DFT results

| Compound | Functional | Remark | Result |
|---|---|---|---|
| isolated Ni adatom on 2% biaxially compressed free-standing monolayer 2H-WSe2 | r2SCAN+rVV10 | not checked against measurements | neutral defect formation energy referenced to fcc Ni 2.36 eV |
| in-plane C_Te + V_Te pair in a suspended 2H-MoTe2 monolayer | HSE | not checked against measurements | formation energy when neutral (from graphite and solid Te) 5.29 eV |
| substitutional F at the S site in a freestanding 2H-WS2 monolayer under a compressive biaxial strain of 2% | HSE | a lower bound, as the guest's own compounds aren't counted; not checked against measurements | defect formation energy in the neutral charge state, W-rich limit, F2 gas as the F reservoir -1.36 eV; defect formation energy in the neutral charge state, S-rich limit, F2 gas as the F reservoir -0.01 eV |